KNaHfTe$_{3}$ in C2/m / r2SCAN+rVV10 / principal component of the electric field gradient at the potassium site -0.94 ×10²¹ V/m² / EFG asymmetry parameter η at the K site 0.09 / K quadrupolar coupling constant C$_{Q}$ (absolute value) 1.38 MHz / highest nuclear quadrupole resonance frequency of potassium 0.688 MHz / principal component of the electric field gradient at the hafnium site -2.52 ×10²¹ V/m² / EFG asymmetry parameter η at the Hf site 0.27
Cs$_{4}$PtP$_{2}$ in R$\bar{3}$m / r2SCAN+rVV10 / principal component of the electric field gradient at the phosphorus site -6.50 ×10²¹ V/m² / EFG asymmetry parameter η at the P site 0.01
Na$_{3}$MoF$_{6}$ in P2$_{1}$/c / r2SCAN+U / principal component of the electric field gradient at the molybdenum site -1.25 ×10²¹ V/m² / EFG asymmetry parameter η at the Mo site 0.77 / Mo quadrupolar coupling constant C$_{Q}$ (absolute value) 0.666 MHz / highest nuclear quadrupole resonance frequency of molybdenum 0.183 MHz
MoCrB$_{3}$ in Cmcm / r2SCAN / principal component of the electric field gradient at the molybdenum site 5.57 ×10²¹ V/m² / EFG asymmetry parameter η at the Mo site 0.46 / Mo quadrupolar coupling constant C$_{Q}$ (absolute value) 2.97 MHz / highest nuclear quadrupole resonance frequency of molybdenum 0.857 MHz / principal component of the electric field gradient at the chromium site 2.44 ×10²¹ V/m² / EFG asymmetry parameter η at the Cr site 0.58
Ti$_{2}$Nb$_{3}$Al$_{4}$ in C2/m / r2SCAN / principal component of the electric field gradient at the titanium site 3.83 ×10²¹ V/m² / EFG asymmetry parameter η at the Ti site 0.60 / Ti quadrupolar coupling constant C$_{Q}$ (absolute value) 22.9 MHz / highest nuclear quadrupole resonance frequency of titanium 4.72 MHz
CsBaRhF$_{6}$ in F$\bar{4}$3m / r2SCAN / principal component of the electric field gradient at the cesium site 0.00 ×10²¹ V/m² / principal component of the electric field gradient at the barium site 0.00 ×10²¹ V/m² / principal component of the electric field gradient at the rhodium site 0.00 ×10²¹ V/m² / principal component of the electric field gradient at the fluorine site 13.1 ×10²¹ V/m² / EFG asymmetry parameter η at the F site 0.34
Li$_{2}$AgPbCl$_{6}$ in C2/c / r2SCAN+rVV10 / principal component of the electric field gradient at the lead site -5.36 ×10²¹ V/m² / EFG asymmetry parameter η at the Pb site 0.76
KAsClF$_{3}$ in P$\bar{1}$ / r2SCAN / principal component of the electric field gradient at the potassium site -0.69 ×10²¹ V/m² / EFG asymmetry parameter η at the K site 0.95 / K quadrupolar coupling constant C$_{Q}$ (absolute value) 1.01 MHz / highest nuclear quadrupole resonance frequency of potassium 0.575 MHz / principal component of the electric field gradient at the arsenic site -23.6 ×10²¹ V/m² / EFG asymmetry parameter η at the As site 0.12
Mg$_{8}$RhAg$_{2}$ in C2/m / r2SCAN / principal component of the electric field gradient at the rhodium site -1.78 ×10²¹ V/m² / EFG asymmetry parameter η at the Rh site 0.65 / principal component of the electric field gradient at the silver site 3.95 ×10²¹ V/m² / EFG asymmetry parameter η at the Ag site 0.58
LaRh$_{2}$GaGe in I4mm / r2SCAN / principal component of the electric field gradient at the gallium site 3.00 ×10²¹ V/m² / EFG asymmetry parameter η at the Ga site 0.00 / Ga quadrupolar coupling constant C$_{Q}$ (absolute value) 12.4 MHz / highest nuclear quadrupole resonance frequency of gallium 6.19 MHz / principal component of the electric field gradient at the germanium site 4.22 ×10²¹ V/m² / EFG asymmetry parameter η at the Ge site 0.00
TlClO3 in R3m / r2SCAN / principal component of the electric field gradient at the thallium site 2.25 ×10²¹ V/m² / EFG asymmetry parameter η at the Tl site 0.00 / principal component of the electric field gradient at the chlorine site -29.0 ×10²¹ V/m² / EFG asymmetry parameter η at the Cl site 0.00 / Cl quadrupolar coupling constant C$_{Q}$ (absolute value) 57.3 MHz / highest nuclear quadrupole resonance frequency of chlorine 28.7 MHz
YPd$_{5}$As$_{2}$ in Immm / r2SCAN / principal component of the electric field gradient at the yttrium site -2.69 ×10²¹ V/m² / EFG asymmetry parameter η at the Y site 0.88 / principal component of the electric field gradient at the arsenic site 4.82 ×10²¹ V/m² / EFG asymmetry parameter η at the As site 0.53 / As quadrupolar coupling constant C$_{Q}$ (absolute value) 36.2 MHz / highest nuclear quadrupole resonance frequency of arsenic 19.0 MHz
Na$_{3}$CrZr$_{2}$S$_{6}$ in C2/m / r2SCAN / principal component of the electric field gradient at the chromium site 7.58 ×10²¹ V/m² / EFG asymmetry parameter η at the Cr site 0.21 / Cr quadrupolar coupling constant C$_{Q}$ (absolute value) 27.5 MHz / highest nuclear quadrupole resonance frequency of chromium 13.8 MHz / principal component of the electric field gradient at the zirconium site -2.77 ×10²¹ V/m² / EFG asymmetry parameter η at the Zr site 0.37
YMg$_{2}$Ni in Cmcm / r2SCAN / principal component of the electric field gradient at the nickel site 2.85 ×10²¹ V/m² / EFG asymmetry parameter η at the Ni site 0.73 / Ni quadrupolar coupling constant C$_{Q}$ (absolute value) 11.2 MHz / highest nuclear quadrupole resonance frequency of nickel 6.06 MHz
ThI2Cl2 in C2/m, monoclinic / r2SCAN+rVV10 / principal component of the electric field gradient at the thorium site -10.4 ×10²¹ V/m² / EFG asymmetry parameter η at the Th site 0.65 / Th quadrupolar coupling constant C$_{Q}$ (absolute value) 781 MHz / highest nuclear quadrupole resonance frequency of thorium 219 MHz / principal component of the electric field gradient at the chlorine site 4.47 ×10²¹ V/m² / EFG asymmetry parameter η at the Cl site 0.35
RbPbIn2Br5 in Cmc21 / r2SCAN+rVV10 / principal component of the electric field gradient at the rubidium site 5.95 ×10²¹ V/m² / EFG asymmetry parameter η at the Rb site 0.82 / Rb quadrupolar coupling constant C$_{Q}$ (absolute value) 19.2 MHz / highest nuclear quadrupole resonance frequency of rubidium 10.6 MHz / principal component of the electric field gradient at the lead site 2.53 ×10²¹ V/m² / EFG asymmetry parameter η at the Pb site 0.39
Ni$_{2}$O(SO$_{4}$) in C2/m / r2SCAN+U / principal component of the electric field gradient at the sulfur site -1.43 ×10²¹ V/m² / EFG asymmetry parameter η at the S site 0.54 / S quadrupolar coupling constant C$_{Q}$ (absolute value) 2.40 MHz / highest nuclear quadrupole resonance frequency of sulfur 1.26 MHz
K$_{2}$GeI$_{2}$Cl$_{2}$ in I4/mmm / r2SCAN+rVV10 / principal component of the electric field gradient at the chlorine site 12.5 ×10²¹ V/m² / EFG asymmetry parameter η at the Cl site 0.21 / Cl quadrupolar coupling constant C$_{Q}$ (absolute value) 24.7 MHz / highest nuclear quadrupole resonance frequency of chlorine 12.4 MHz
corundum-type In$_{2}$O$_{3}$ in R$\bar{3}$c / r2SCAN / principal component of the electric field gradient at the indium site 4.52 ×10²¹ V/m² / EFG asymmetry parameter η at the In site 0.00 / In quadrupolar coupling constant C$_{Q}$ (absolute value) 84.4 MHz / highest nuclear quadrupole resonance frequency of indium 14.1 MHz / principal component of the electric field gradient at the oxygen site -4.30 ×10²¹ V/m² / EFG asymmetry parameter η at the O site 0.55
CrAu$_{12}$Zn$_{3}$ in P4/mmm / r2SCAN / principal component of the electric field gradient at the chromium site -0.03 ×10²¹ V/m²
Mg3Pd2Zn3 in Cmcm / r2SCAN / principal component of the electric field gradient at the palladium site 2.82 ×10²¹ V/m² / EFG asymmetry parameter η at the Pd site 0.02 / Pd quadrupolar coupling constant C$_{Q}$ (absolute value) 45.0 MHz / highest nuclear quadrupole resonance frequency of palladium 13.5 MHz
CuAuSe$_{3}$ in Pnma / r2SCAN / principal component of the electric field gradient at the copper site 3.46 ×10²¹ V/m² / EFG asymmetry parameter η at the Cu site 0.91 / Cu quadrupolar coupling constant C$_{Q}$ (absolute value) 18.4 MHz / highest nuclear quadrupole resonance frequency of copper 10.4 MHz
C$_{10}$H$_{7}$Br$_{2}$NO$_{3}$S in P$\bar{1}$ / r2SCAN+rVV10 / principal component of the electric field gradient at the nitrogen site -6.55 ×10²¹ V/m² / EFG asymmetry parameter η at the N site 0.04 / N quadrupolar coupling constant C$_{Q}$ (absolute value) 3.24 MHz / highest nuclear quadrupole resonance frequency of nitrogen 2.46 MHz / principal component of the electric field gradient at the sulfur site 18.3 ×10²¹ V/m² / EFG asymmetry parameter η at the S site 0.50
RuIr3Ga4 in Pmmm / r2SCAN / principal component of the electric field gradient at the ruthenium site -4.77 ×10²¹ V/m² / EFG asymmetry parameter η at the Ru site 0.21 / Ru quadrupolar coupling constant C$_{Q}$ (absolute value) 53.1 MHz / highest nuclear quadrupole resonance frequency of ruthenium 15.8 MHz
Ba$_{2}$Ru$_{2}$Ge$_{2}$C in C2/m / r2SCAN / principal component of the electric field gradient at the carbon site -3.56 ×10²¹ V/m² / EFG asymmetry parameter η at the C site 0.21
V$_{11}$Ga in Immm / r2SCAN / principal component of the electric field gradient at the gallium site 0.80 ×10²¹ V/m² / EFG asymmetry parameter η at the Ga site 0.10 / Ga quadrupolar coupling constant C$_{Q}$ (absolute value) 3.32 MHz / highest nuclear quadrupole resonance frequency of gallium 1.66 MHz
YCuIn$_{4}$ in Cmcm / r2SCAN / principal component of the electric field gradient at the yttrium site 2.89 ×10²¹ V/m² / EFG asymmetry parameter η at the Y site 0.28 / principal component of the electric field gradient at the copper site -0.71 ×10²¹ V/m² / EFG asymmetry parameter η at the Cu site 0.08 / Cu quadrupolar coupling constant C$_{Q}$ (absolute value) 3.80 MHz / highest nuclear quadrupole resonance frequency of copper 1.90 MHz
Ac$_{6}$TcO$_{12}$ in R$\bar{3}$ / r2SCAN / principal component of the electric field gradient at the actinium site -42.2 ×10²¹ V/m² / EFG asymmetry parameter η at the Ac site 0.61 / principal component of the electric field gradient at the technetium site -12.6 ×10²¹ V/m² / EFG asymmetry parameter η at the Tc site 0.00 / Tc quadrupolar coupling constant C$_{Q}$ (absolute value) 39.3 MHz / highest nuclear quadrupole resonance frequency of technetium 6.55 MHz
CH$_{7}$F$_{5}$N$_{6}$O$_{2}$S in P$\bar{1}$ / r2SCAN+rVV10 / principal component of the electric field gradient at the carbon site 2.59 ×10²¹ V/m² / EFG asymmetry parameter η at the C site 0.08 / principal component of the electric field gradient at the sulfur site -6.90 ×10²¹ V/m² / EFG asymmetry parameter η at the S site 0.06 / S quadrupolar coupling constant C$_{Q}$ (absolute value) 11.6 MHz / highest nuclear quadrupole resonance frequency of sulfur 5.80 MHz
Sr3FeSn2O9 in P-3m1 / r2SCAN+U / principal component of the electric field gradient at the iron site 0.47 ×10²¹ V/m² / EFG asymmetry parameter η at the Fe site 0.00 / principal component of the electric field gradient at the tin site -1.27 ×10²¹ V/m² / EFG asymmetry parameter η at the Sn site 0.00
Ba$_{2}$GaGeAs in Pmmn / r2SCAN+rVV10 / principal component of the electric field gradient at the barium site 2.11 ×10²¹ V/m² / EFG asymmetry parameter η at the Ba site 0.72 / Ba quadrupolar coupling constant C$_{Q}$ (absolute value) 12.1 MHz / highest nuclear quadrupole resonance frequency of barium 6.53 MHz / principal component of the electric field gradient at the gallium site 11.5 ×10²¹ V/m² / EFG asymmetry parameter η at the Ga site 0.13
Cu$_{2}$C$_{5}$NH$_{4}$SCl in Pc / r2SCAN / principal component of the electric field gradient at the nitrogen site -6.08 ×10²¹ V/m² / EFG asymmetry parameter η at the N site 0.05 / N quadrupolar coupling constant C$_{Q}$ (absolute value) 3.00 MHz / highest nuclear quadrupole resonance frequency of nitrogen 2.29 MHz / principal component of the electric field gradient at the sulfur site 17.1 ×10²¹ V/m² / EFG asymmetry parameter η at the S site 0.38